DFT results

With optB88-vdW, we obtain for Zr₄FeIr₃ [I4/mmm] a density of states within about 0.2 eV of the Fermi level of 0.741 states/eV per atom, a spin polarisation near the Fermi level of 17.52 % and a largest spin moment on one atom of 1.629 μB.
With DFT (PBEsol), we obtain for In₂Ag₂Sn₃ [I4/mmm] a density of states within about 0.2 eV of the Fermi level of 0.400 states/eV per atom.
Calculations on Y₅SbBi₄ [I4/m] with hybrid DFT (HSE06) yield a density of states within about 0.2 eV of the Fermi level of 0.098 states/eV per atom.
Calculations on Hf₂NbB₄ [Immm] with DFT (PBEsol) yield a density of states within about 0.2 eV of the Fermi level of 0.353 states/eV per atom.
With DFT (r2SCAN), we obtain for SnSeTe [C2/m] (remark: doubtful: the average over energy may be far from the value at the Fermi level itself, and can even change the other way) a density of states within about 0.2 eV of the Fermi level of 0.371 states/eV per atom.
Calculations on CoPtNiSi₃ [Pmm2] (under biaxial strain of -1% in the (100) plane) with DFT (r2SCAN) yield a density of states within about 0.2 eV of the Fermi level of 0.526 states/eV per atom, an energy relative to the unstrained cell of 0.829 meV/atom and a mean in-plane stress, positive in tension of -0.795 GPa.
Calculations on Pt₃Fe₃Cu₂ [Cmmm] with HSE12s yield a density of states within about 0.2 eV of the Fermi level of 0.306 states/eV per atom, a spin polarisation near the Fermi level of -43.86 % and a largest spin moment on one atom of 3.652 μB.
With DFT (PBEsol), we obtain for 4H-Ag (+2% strain applied along the [112̄0] axis) a density of states within about 0.2 eV of the Fermi level of 0.272 states/eV per atom, a mean Fermi velocity of 13.64 10⁵ m/s, an energy relative to the unstrained cell of 1.110 meV/atom and a uniaxial stress, positive in tension of 1.405 GPa.
Calculations on AuVTe2 [R-3m] (at 15 GPa) with DFT (r2SCAN) yield a density of states within about 0.2 eV of the Fermi level of 0.396 states/eV per atom.
With DFT (r2SCAN), we obtain for Sr₂Cu₂Al [R3̄m] (under biaxial strain of -2.4% in the (0001) plane) a density of states within about 0.2 eV of the Fermi level of 0.633 states/eV per atom and a mean in-plane stress, positive in tension of -2.983 GPa.
With DFT (LDA), we obtain for SrAuAs [P-6m2] a density of states within about 0.2 eV of the Fermi level of 0.253 states/eV per atom and a mean Fermi velocity of 3.933 10⁵ m/s.
Calculations on LaSc₂Si₄ [Immm] (under biaxial strain of -0.5% in the (001) plane) with DFT (PBEsol) yield a density of states within about 0.2 eV of the Fermi level of 0.431 states/eV per atom, an energy relative to the unstrained cell of 0.723 meV/atom and a mean in-plane stress, positive in tension of -1.170 GPa.
With DFT (LDA), we obtain for WSnS2Se2 [R3m] (at 3 GPa) a density of states within about 0.2 eV of the Fermi level of 0.222 states/eV per atom.
With HSE06+D3(BJ), we obtain for Nb2Se [P4/nmm] (-1% biaxial strain in the (001) plane) a density of states within about 0.2 eV of the Fermi level of 0.422 states/eV per atom, an energy relative to the unstrained cell of 4.318 meV/atom and a mean in-plane stress, positive in tension of -4.180 GPa.
With DFT (PBEsol), we obtain for ScBi3Se2Te4 [Imm2] a density of states within about 0.2 eV of the Fermi level of 0.478 states/eV per atom.
With DFT (r2SCAN), we obtain for MgBi [P63/mmc] (on the lattice of LiBi) (remark: doubtful) a density of states within about 0.2 eV of the Fermi level of 0.396 states/eV per atom.
With hybrid DFT (HSE06), we obtain for NiPd₅Si₃ [I4̄m2] (-0.5% strain applied along the [100] axis) a density of states within about 0.2 eV of the Fermi level of 0.346 states/eV per atom, an energy relative to the unstrained cell of 0.170 meV/atom and a uniaxial stress, positive in tension of -0.820 GPa.
Calculations on 2H-VS₂ [P6₃/mmc] with rev-vdW-DF2 yield a density of states within about 0.2 eV of the Fermi level of 0.561 states/eV per atom, a spin polarisation near the Fermi level of -34.79 % and a largest spin moment on one atom of 0.702 μB.
With DFT (PBEsol), we obtain for Cr₅Ni [Cmmm] (remark: doubtful) a density of states within about 0.2 eV of the Fermi level of 1.123 states/eV per atom, a spin polarisation near the Fermi level of -6.17 % and a largest spin moment on one atom of 1.170 μB.
Calculations on Sn₃Si₄C₃ [R3m] with WC (remark: doubtful) yield a density of states within about 0.2 eV of the Fermi level of 0.179 states/eV per atom.
With DFT (r2SCAN), we obtain for MgCuAgZn₆ [Cm] (under biaxial strain of +0.75% in the (010) plane) a density of states within about 0.2 eV of the Fermi level of 0.251 states/eV per atom, an energy relative to the unstrained cell of 0.746 meV/atom and a mean in-plane stress, positive in tension of 0.948 GPa.
With BEEF-vdW, we obtain for Ti₄PbSiN₂ [P6̄m2] (fixed Ti₄SnSiN₂ cell) a density of states within about 0.2 eV of the Fermi level of 0.668 states/eV per atom.
Calculations on TaTe₂ [R3m] (pressure: 6 GPa) with LDA (VWN) yield a density of states within about 0.2 eV of the Fermi level of 0.855 states/eV per atom and a mean Fermi velocity of 2.722 10⁵ m/s.
Calculations on 2H-TaSe2 [P63/mmc] (+2.4% uniaxial strain along [1-100], other dimensions held) with DFT (r2SCAN) yield a density of states within about 0.2 eV of the Fermi level of 0.797 states/eV per atom.